Calculated properties

With HSE06 hybrid DFT, we obtain for Ca on Y's site in cubic Y2O3 (space group Ia-3) (charge 0, spin 1/2, on the Y site with 6 O at a mean 2.28 Å, about C1 symmetry) (remark: a lower, rearranged state exists) a net spin on all the Ca atoms of 0.00 electrons, a net spin on all the O atoms of 1.02 electrons and a net spin on all the Y atoms of -0.03 electrons.